Computed values

| Formula | Space group | Method | Result |
|---|---|---|---|
| Cd1 Cl6 Cs1 Mn1 | #5 | r2SCAN+U+rVV10 | nearest neighbours (Mn–Cl) 2.31 Å; nearest neighbours (Cd–Cl) 2.53 Å; nearest neighbours (Cs–Cl) 3.40 Å |
| CoIrZn | I4mm | r2SCAN | nearest neighbours (Co–Ir) 2.53 Å; nearest neighbours (Co–Zn) 2.53 Å |
| Cu2 Ir7 La3 | #166 | r2SCAN | nearest neighbours (Ir–Cu) 2.57 Å; nearest neighbours (Ir–Ir) 2.67 Å; nearest neighbours (La–Ir) 3.10 Å; nearest neighbours (La–Cu) 3.11 Å |
| Rb2KInCl4 | P2/m | r2SCAN+rVV10 | nearest neighbours (K–Cl) 3.14 Å; nearest neighbours (In–Cl) 3.18 Å; nearest neighbours (Rb–Cl) 3.23 Å |
| vacancy-ordered double perovskite Rb2PdCl6 | Fm-3m | r2SCAN+rVV10 | nearest neighbours (Pd–Cl) 2.33 Å; nearest neighbours (Rb–Cl) 3.46 Å |
| Ag2 Au1 Sc1 | #59 | r2SCAN | nearest neighbours (Sc–Au) 2.83 Å; nearest neighbours (Ag–Ag) 2.85 Å |
| Cu1 O8 Rb1 Se2 | #12 | r2SCAN | nearest neighbours (Se–O) 1.61 Å; nearest neighbours (Cu–O) 1.83 Å; nearest neighbours (Rb–O) 2.89 Å |
| Ga2 Si1 Y2 | #12 | r2SCAN | nearest neighbours (Ga–Ga) 2.36 Å; nearest neighbours (Ga–Si) 2.41 Å; nearest neighbours (Y–Ga) 2.96 Å; nearest neighbours (Y–Si) 3.00 Å |
| K2LiPuCl6 | P21/c | r2SCAN+rVV10 | nearest neighbours (Li–Cl) 2.53 Å; nearest neighbours (Pu–Cl) 2.71 Å; nearest neighbours (K–Cl) 3.12 Å |
| Br2 Cl6 Mg1 Sn3 | #12 | r2SCAN+rVV10 | nearest neighbours (Mg–Cl) 2.49 Å; nearest neighbours (Sn–Cl) 2.84 Å; nearest neighbours (Sn–Br) 2.92 Å |
| H1 Rh1 Si1 Th1 | #129 | r2SCAN | nearest neighbours (Rh–Si) 2.42 Å; nearest neighbours (Th–H) 2.42 Å |
| Ba1 F4 O1 Ru1 | #57 | r2SCAN | nearest neighbours (Ru–O) 1.87 Å; nearest neighbours (Ru–F) 1.93 Å; nearest neighbours (Ba–F) 2.62 Å |